Computed values

Within LDA, ordered Sc0.5Ga0.5N [R-3m] (biaxially strained by +0.5% in the (0001) plane) is found to have a theoretical direct band gap of 2.826 eV.

Within HSE06, ordered Ba0.5Sr0.5HfO3 [Imm2] is found to have a theoretical direct band gap of 5.382 eV.

Within PBE, ordered Ge0.25Si0.75 [R3m] (biaxially strained by +3% in the (0001) plane) is found to have a unit cell dimension a of 4.037 angstrom, a lattice constant c of 18.99 angstrom, a ρ of 2.916 g/cm³, an average nearest-neighbor distance ⟨dNN⟩ of 2.404 angstrom, a shortest bond length from Ge to its first coordination sphere of 2.438 angstrom and a distance from Ge to its farthest first-shell neighbor of 2.461 angstrom.

Al3Ga2InP6 [Cm] (uniaxial strain ∥ [001]: +1.6%) was studied in PBEsol, where its direction-averaged hole mass mh (harmonic mean) equals 0.274 mₑ, its ΔE vs. the undeformed cell equals 1.369 meV/atom and its uniaxial tensile stress (negative in compression) equals 1.356 GPa.

Ba3P [P63/mcm] was studied in MACE-MPA-0 (machine-learned potential) (remark: without LO-TO splitting), where its highest phonon wavenumber at q = 0 (without LO–TO splitting) equals 234 cm^-1.

In experiments on unstrained O3PbTi (tetragonal, P4mm), the highest zone-centre phonon is 794 cm⁻¹ (single crystal, A1(LO3) mode, Raman). tetragonal O3PbTi [P4mm] (at the lattice parameters of BaTiO3) was studied in SevenNet-l3i5+D3(BJ) (machine-learned potential) (remark: without LO-TO splitting), where its highest phonon wavenumber at q = 0 (without LO–TO splitting) equals 618 cm^-1.

Within PBEsol, IPdPtSb [P3m1] (remark: doubtful: it includes the strain energy of another functional's geometry) is found to have an enthalpy of formation of -0.2 eV atom⁻¹.

In the lab, CTi (Fm-3m) shows a formation enthalpy of -183.5 kJ/mol (298 K). Within PBE, rock-salt CTi [Fm-3m] is found to have an enthalpy of formation of -0.9 eV atom⁻¹.

CoMgMo2O8 [C2/m] was studied in PBE+U, where its enthalpy of formation equals -2.2 eV atom⁻¹.

Within PBE, Si2CGe [P-4m2] is found to have a density of electronic states g(E) within roughly 0.2 eV on either side of the Fermi level of 0.217 states/eV per atom and an average band velocity magnitude at EF of 5.104 10⁵ m/s.

C2N4Nb3W3 [Cm] (biaxially strained by +1.5% in the (001) plane) was studied in r²SCAN (remark: doubtful), where its ΔE vs. the undeformed cell equals 10.31 meV/atom.

Within PBE+D4, In3AlGa2P6 [P31m] (-2% biaxial strain in the (0001) plane) is found to have a direction-averaged hole mass mh (harmonic mean) of 0.260 mₑ.